DFT results

PBE+D3 predicts that zircon-type lutetium orthovanadate (remark: the highest polar mode's) has a TO phonon at Γ of 810 cm⁻¹.
BEEF-vdW gives rock-salt PbTe (space group Fm-3m) (remark: negative for an imaginary frequency, though too near zero to be told from a real one) a TO phonon at Γ of -13.0 cm⁻¹. As measured, it has a zone-centre TO phonon of 31 cm⁻¹ (NaCl structure).
LAK predicts that beta-manganese sulfide (space group F-43m) has a TO phonon at Γ of 278 cm⁻¹.
SCAN gives cubic boron phosphide a TO phonon at Γ of 823 cm⁻¹. In the lab, it shows a zone-centre TO phonon of 799 cm⁻¹ (zincblende, 298 K, Raman scattering).
PBEsol predicts that Na2Ti3O7 (space group P21/m) (remark: the highest polar mode's) has a TO phonon at Γ of 891 cm⁻¹.
LDA predicts that B1 lithium fluoride has a TO phonon at Γ of 340 cm⁻¹. As measured, it has a zone-centre TO phonon of 307 cm⁻¹ (cubic).
PBE0 gives neodymium vanadate (space group I4_1/amd) (remark: the highest polar mode's) a TO phonon at Γ of 819 cm⁻¹.
revPBE gives calcium tungstate (space group I4_1/a) (remark: the highest polar mode's) a TO phonon at Γ of 762 cm⁻¹.
revPBE gives orthorhombic antimony selenide (space group Pnma) (remark: it relaxed far from the starting structure; the highest polar mode's) a TO phonon at Γ of 228 cm⁻¹.
vdW-DF2 predicts that rock salt ytterbium monosulfide has a TO phonon at Γ of 185 cm⁻¹. Measurements on it find a zone-centre TO phonon of 203 cm⁻¹ (77 K, IR).
vdW-DF2 gives cubic diamond (carbon) a TO phonon at Γ of 1259 cm⁻¹ and a LO phonon at Γ of 1259 cm⁻¹. In experiments on C (Fd-3m), the zone-centre TO phonon is 1332.5 cm⁻¹ (diamond, single crystal, Raman) and the zone-centre LO phonon is 1330 cm⁻¹ (diamond).
r²SCAN+D4 predicts that sphalerite zinc telluride has a TO phonon at Γ of 180 cm⁻¹. As measured, ZnTe (F-43m) has a zone-centre TO phonon of 179 cm⁻¹.
r2SCAN gives LiYF4 (space group I41/a) (remark: the highest polar mode's) a TO phonon at Γ of 450 cm⁻¹.
BEEF-vdW gives rock salt niobium carbide a TO phonon at Γ of 514 cm⁻¹. In the lab, NbC (Fm-3m) shows a zone-centre TO phonon of 17 THz (zone-centre optical mode, TO and LO not distinguished).
rVV10 predicts that B1 sodium iodide has a TO phonon at Γ of 119 cm⁻¹. As measured, it has a zone-centre TO phonon of 117 cm⁻¹ (infrared reflectivity oscillator fit).
HSE06 predicts that zinc blende aluminum nitride has a TO phonon at Γ of 665 cm⁻¹. In the lab, AlN (F-43m) shows a zone-centre TO phonon of 655 cm⁻¹ (zincblende).
revTPSS predicts that rock salt potassium chloride has a TO phonon at Γ of 127 cm⁻¹. Experiment gives it a zone-centre TO phonon of 142 cm⁻¹ (infrared reflectivity oscillator fit).
PBE predicts that cubic ZrO2 (space group Fm-3m) has a TO phonon at Γ of 218 cm⁻¹. In experiments on it, the zone-centre TO phonon is 354 cm⁻¹ (fluorite).
HSE06+D3 gives ferroelectric sodium nitrite (remark: the highest polar mode's) a TO phonon at Γ of 1436 cm⁻¹.
MS2 gives rock-salt BaO (space group Fm-3m) a TO phonon at Γ of 62.4 cm⁻¹. In experiments on it, the zone-centre TO phonon is 132 cm⁻¹ (cubic).
HSEsol predicts that zinc tungstate (space group P2/c) (remark: the highest polar mode's) has a TO phonon at Γ of 897 cm⁻¹.
r²SCAN-L predicts that rock salt silver bromide (space group Fm-3m) has a TO phonon at Γ of 80.7 cm⁻¹. In the lab, AgBr (Fm-3m) shows a zone-centre TO phonon of 79.5 cm⁻¹ (290 K).
PBEsol predicts that double perovskite barium magnesium tungstate (remark: the highest polar mode's) has a TO phonon at Γ of 596 cm⁻¹.
PET-OMat, harmonic, on a structure that the potential relaxed and DFT didn't predicts that gamma-copper(I) bromide (space group F-43m) has a TO phonon at Γ of 124 cm⁻¹. Measurements on it find a zone-centre TO phonon of 125 cm⁻¹ (zincblende).